DFT results

We ran r²SCAN+SOC on holes in Ge₃SSe₂ (space group C2/m) (remark: The undoped crystal's own electrons and holes change the coefficient by 10 μV/K or more up to 10¹⁸ per cm³ at 300 K, up to 10¹⁹ at 600 K and up to 10¹⁹ at 900 K, and the second set's often at heavier doping and lower temperature too. Those values hang on the gap, and on giving electrons and holes the same relaxation time. r2SCAN can close a real gap. HSE06 gives these bands a gap of 0.15 eV) and found that its thermoelectric power at 900 K and a carrier density of 1e+18 cm⁻³ is 48 μV K⁻¹, its thermoelectric power at 900 K and a carrier density of 1e+19 cm⁻³ is 87 μV K⁻¹ and its thermoelectric power at 900 K and a carrier density of 1e+20 cm⁻³ is 129 μV K⁻¹.
When holes in P₃SiSn (space group Pnma) is calculated with HSE06+SOC, the thermoelectric power at 900 K and a carrier density of 1e+18 cm⁻³ is -2 μV K⁻¹, the thermoelectric power at 900 K and a carrier density of 1e+19 cm⁻³ is -2 μV K⁻¹, the thermoelectric power at 900 K and a carrier density of 1e+20 cm⁻³ is -2 μV K⁻¹ and the thermoelectric power at 900 K and a carrier density of 1e+21 cm⁻³ is -6 μV K⁻¹.
When holes in CaF₆Se (space group R3̄) is calculated with r²SCAN+SOC, the thermoelectric power at 900 K and a carrier density of 1e+18 cm⁻³ is 819 μV K⁻¹, the thermoelectric power at 900 K and a carrier density of 1e+19 cm⁻³ is 621 μV K⁻¹, the thermoelectric power at 900 K and a carrier density of 1e+20 cm⁻³ is 422 μV K⁻¹ and the thermoelectric power at 900 K and a carrier density of 1e+21 cm⁻³ is 222 μV K⁻¹.
We ran HSE06+SOC on free carriers (electrons) in thallium tetrafluoroberyllate (space group Pnma) and found that its thermoelectric power at 900 K and a carrier density of 1e+18 cm⁻³ is -694 μV K⁻¹, its thermoelectric power at 900 K and a carrier density of 1e+19 cm⁻³ is -496 μV K⁻¹, its thermoelectric power at 900 K and a carrier density of 1e+20 cm⁻³ is -302 μV K⁻¹ and its thermoelectric power at 900 K and a carrier density of 1e+21 cm⁻³ is -132 μV K⁻¹.
When free carriers (electrons) in Ba₂Bi₂O₂Se₃ (space group C2/m) is calculated with HSE06+SOC, the thermoelectric power at 900 K and a carrier density of 1e+18 cm⁻³ is -658 μV K⁻¹, the thermoelectric power at 900 K and a carrier density of 1e+19 cm⁻³ is -460 μV K⁻¹, the thermoelectric power at 900 K and a carrier density of 1e+20 cm⁻³ is -262 μV K⁻¹ and the thermoelectric power at 900 K and a carrier density of 1e+21 cm⁻³ is -63 μV K⁻¹.
We ran r²SCAN+SOC on free carriers (electrons) in hafnium titanate (space group Cmmm) and found that its thermoelectric power at 900 K and a carrier density of 1e+18 cm⁻³ is -806 μV K⁻¹, its thermoelectric power at 900 K and a carrier density of 1e+19 cm⁻³ is -608 μV K⁻¹, its thermoelectric power at 900 K and a carrier density of 1e+20 cm⁻³ is -411 μV K⁻¹ and its thermoelectric power at 900 K and a carrier density of 1e+21 cm⁻³ is -222 μV K⁻¹.
When holes in TlPt2Se3 (space group P-3m1) is calculated with r²SCAN+SOC (remark: The undoped crystal's own electrons and holes change the coefficient by 10 μV/K or more up to 10¹⁸ per cm³ at 600 K and up to 10¹⁹ at 900 K, and the second set's often at heavier doping and lower temperature too. Those values hang on the gap, and on giving electrons and holes the same relaxation time. r2SCAN usually makes a gap too narrow. HSE06 gives these bands a gap of 0.92 eV), the thermoelectric power at 900 K and a carrier density of 1e+18 cm⁻³ is 86 μV K⁻¹, the thermoelectric power at 900 K and a carrier density of 1e+19 cm⁻³ is 368 μV K⁻¹, the thermoelectric power at 900 K and a carrier density of 1e+20 cm⁻³ is 287 μV K⁻¹ and the thermoelectric power at 900 K and a carrier density of 1e+21 cm⁻³ is 111 μV K⁻¹.
When free carriers (electrons) in chalcopyrite lithium aluminum ditelluride is calculated with HSE06+SOC, the thermoelectric power at 900 K and a carrier density of 1e+18 cm⁻³ is -661 μV K⁻¹, the thermoelectric power at 900 K and a carrier density of 1e+19 cm⁻³ is -464 μV K⁻¹, the thermoelectric power at 900 K and a carrier density of 1e+20 cm⁻³ is -279 μV K⁻¹ and the thermoelectric power at 900 K and a carrier density of 1e+21 cm⁻³ is -135 μV K⁻¹.
We ran HSE06+SOC on holes in Ba₂S₄Ti (space group Pnma) and found that its thermoelectric power at 900 K and a carrier density of 1e+18 cm⁻³ is 741 μV K⁻¹, its thermoelectric power at 900 K and a carrier density of 1e+19 cm⁻³ is 542 μV K⁻¹, its thermoelectric power at 900 K and a carrier density of 1e+20 cm⁻³ is 346 μV K⁻¹ and its thermoelectric power at 900 K and a carrier density of 1e+21 cm⁻³ is 160 μV K⁻¹.
When free carriers (electrons) in B1 lead monotelluride is calculated with HSE06+SOC, the thermoelectric power at 900 K and a carrier density of 1e+18 cm⁻³ is -30 μV K⁻¹, the thermoelectric power at 900 K and a carrier density of 1e+19 cm⁻³ is -130 μV K⁻¹ and the thermoelectric power at 900 K and a carrier density of 1e+20 cm⁻³ is -123 μV K⁻¹.
We ran HSE06+SOC on free carriers (electrons) in mercury titanate (space group R3̄c) and found that its thermoelectric power at 900 K and a carrier density of 1e+18 cm⁻³ is -546 μV K⁻¹, its thermoelectric power at 900 K and a carrier density of 1e+19 cm⁻³ is -350 μV K⁻¹, its thermoelectric power at 900 K and a carrier density of 1e+20 cm⁻³ is -171 μV K⁻¹ and its thermoelectric power at 900 K and a carrier density of 1e+21 cm⁻³ is -103 μV K⁻¹.
We ran r²SCAN+SOC on free carriers (electrons) in Ag₂AlGaSe₄ (space group I4̄) and found that its thermoelectric power at 900 K and a carrier density of 1e+18 cm⁻³ is -392 μV K⁻¹, its thermoelectric power at 900 K and a carrier density of 1e+19 cm⁻³ is -205 μV K⁻¹ and its thermoelectric power at 900 K and a carrier density of 1e+20 cm⁻³ is -73 μV K⁻¹.
When free carriers (electrons) in BiScTe₃ (space group R3m) is calculated with HSE06+SOC, the thermoelectric power at 900 K and a carrier density of 1e+18 cm⁻³ is 14 μV K⁻¹, the thermoelectric power at 900 K and a carrier density of 1e+19 cm⁻³ is -26 μV K⁻¹ and the thermoelectric power at 900 K and a carrier density of 1e+20 cm⁻³ is -119 μV K⁻¹.
We ran HSE06+SOC on free carriers (electrons) in BClH₄Na₂O₄ (space group P4/nmm) and found that its thermoelectric power at 900 K and a carrier density of 1e+18 cm⁻³ is -545 μV K⁻¹, its thermoelectric power at 900 K and a carrier density of 1e+19 cm⁻³ is -348 μV K⁻¹ and its thermoelectric power at 900 K and a carrier density of 1e+20 cm⁻³ is -165 μV K⁻¹.
We ran r²SCAN+SOC on free carriers (electrons) in CaO₁₂Pd₂Sr₇ (space group R32) and found that its thermoelectric power at 900 K and a carrier density of 1e+18 cm⁻³ is -842 μV K⁻¹, its thermoelectric power at 900 K and a carrier density of 1e+19 cm⁻³ is -643 μV K⁻¹, its thermoelectric power at 900 K and a carrier density of 1e+20 cm⁻³ is -445 μV K⁻¹ and its thermoelectric power at 900 K and a carrier density of 1e+21 cm⁻³ is -245 μV K⁻¹.
We ran r²SCAN+SOC on free carriers (electrons) in In₃S₆Sc (space group R3) and found that its thermoelectric power at 900 K and a carrier density of 1e+18 cm⁻³ is -620 μV K⁻¹, its thermoelectric power at 900 K and a carrier density of 1e+19 cm⁻³ is -423 μV K⁻¹, its thermoelectric power at 900 K and a carrier density of 1e+20 cm⁻³ is -239 μV K⁻¹ and its thermoelectric power at 900 K and a carrier density of 1e+21 cm⁻³ is -112 μV K⁻¹.